First-principles data

1. La$_2$Ir$_5$Ge$_3$ (Ibam): r2SCAN formation energy -0.74 eV atom⁻¹
2. AgPtCl6 (C2/c): r²SCAN+rVV10 formation energy -0.64 eV atom⁻¹
3. TlAgSeCl$_6$ (P312): r²SCAN+rVV10 formation energy -0.66 eV atom⁻¹
4. Na$_2$ScGaBr$_6$ (R3): r²SCAN+rVV10 formation energy -1.57 eV atom⁻¹
5. RaSrCu$_2$O$_4$ (P4/mmm): r2SCAN formation energy -1.79 eV atom⁻¹
6. Tm2CuB4O10 (P21/c): r2SCAN formation energy -2.88 eV atom⁻¹
7. Sr$_3$Ag$_9$In$_2$ (Immm): r2SCAN formation energy -0.24 eV atom⁻¹
8. Na$_3$Y$_2$ScSe$_6$ (C2/m): r²SCAN+rVV10 formation energy -1.94 eV atom⁻¹
9. YMgGa$_3$ (I$\bar{4}$m2): r2SCAN formation energy -0.47 eV atom⁻¹
10. Mg$_2$PtCu$_3$ (R$\bar{3}$m): r2SCAN formation energy -0.38 eV atom⁻¹
11. NbAu (P4/mmm): r2SCAN formation energy -0.13 eV atom⁻¹
12. La$_3$ScO (Pm$\bar{3}$m): r²SCAN+rVV10 formation energy -1.25 eV atom⁻¹
13. Ni$_9$InSb$_2$ (P4/mmm): r2SCAN formation energy -0.10 eV atom⁻¹
14. Pt$_2$InSn (P$\bar{6}$m2): r2SCAN formation energy -0.62 eV atom⁻¹
15. Si(SeO3)2 (P21/c): r2SCAN formation energy -1.46 eV atom⁻¹
16. Gd$_2$RuAl$_3$ (P6$_3$/mmc): r2SCAN formation energy -0.63 eV atom⁻¹
17. Sc4As3 (I-43d): r2SCAN formation energy -1.35 eV atom⁻¹
18. Cs$_2$TlAcCl$_6$ (P2$_1$/c): r²SCAN+rVV10 formation energy -2.32 eV atom⁻¹
19. RbScW$_2$O$_8$ (P$\bar{3}$m1): r2SCAN formation energy -2.69 eV atom⁻¹
20. NdAuAs2 (Pnma): r2SCAN formation energy -0.87 eV atom⁻¹
21. C$_{20}$H$_{18}$N$_2$O$_6$ (P$\bar{1}$): r²SCAN+rVV10 formation energy -0.26 eV atom⁻¹
22. RbLiNp$_2$S$_4$ (Cmcm): r2SCAN formation energy -1.95 eV atom⁻¹
23. La$_2$Pt$_2$Ge (Immm): r2SCAN formation energy -1.13 eV atom⁻¹
24. Y$_4$GaTe$_2$S (P2/m): r²SCAN+rVV10 formation energy -1.58 eV atom⁻¹
25. Y$_3$IrAl$_3$SnGe (P$\bar{6}$): r2SCAN formation energy -0.91 eV atom⁻¹
26. HfNbC2 (P4/mmm): r2SCAN formation energy -0.86 eV atom⁻¹
27. Co$_2$Zn (I4/mmm): r2SCAN formation energy 0.02 eV atom⁻¹
28. C$_4$H$_{14}$MoN$_2$S$_4$ (P$\bar{1}$): r²SCAN+rVV10 formation energy -0.31 eV atom⁻¹
29. CaCuO(AsO$_4$) (P2$_1$2$_1$2$_1$): r2SCAN formation energy -1.69 eV atom⁻¹
30. Cs2CuCdBr6 (I4/mmm): r²SCAN+U+rVV10 formation energy -1.29 eV atom⁻¹
31. Dy(IO3)3 (P21/c): r2SCAN formation energy -1.07 eV atom⁻¹ [measured: Dy(IO3)3 (phase not stated): formation enthalpy = -1.1 eV/atom (298 K)]
32. RbKPuCl$_6$ (P$\bar{3}$1c): r²SCAN+rVV10 formation energy -2.24 eV atom⁻¹